Simulation summary

[PBEsol+DMFT at 600 K] cupric oxide (CuO) [I4/mmm], double counting: following, kelvin: 600: magnetic-ion contribution to the states at the poorer edge of the DMFT gap (0 if there is no gap or a wide band sets it) = 65 %
[DFT (PBE)] zircon-type lutetium arsenate: magnetic moment per atom = 0.00 μ_B/atom
[r²SCAN+rVV10] RbIrTaO6 [Imm2]: ρ = 6.80 g cm⁻³, signed distance to the hull of all other phases (positive above) = 25 meV atom⁻¹, energy of cohesion = 5.68 eV per atom
[r²SCAN+rVV10] Zn(OH)2·H2O [P21]: magnetic moment per atom = 0.00 μ_B/atom
[DFT (PBE)] Rh2Ga [P-62m]: calculated E_gap = 0.00 eV
[r2SCAN meta-GGA] CuCoGa4S8 [C2]: formation energy per atom = -0.69 eV per atom
[HSE06 hybrid DFT] La2PdAs2 [P63/mmc]: calculated E_gap = 0.00 eV
[HSE06 hybrid DFT] TmAgPb [P-62m] (remark: 4f levels left out): calculated E_gap = 0.00 eV